According to LAK on r2SCAN geometries, an O atom (bonded to 2 In and 1 Ga; 3.31 Å from the defect) at an O vacancy (charge +2; the missing O was bonded to 1 In and 2 Ga; nearest metals Ga at 1.9 Å, Ga at 2.2 Å, In at 2.3 Å, Zn at 2.8 Å and Zn at 2.9 Å) in amorphous InGaZnO4 (remark: such values missed their lab check; a learned potential made the glass) has a ¹⁷O quadrupolar coupling constant C_Q of 4.82 MHz.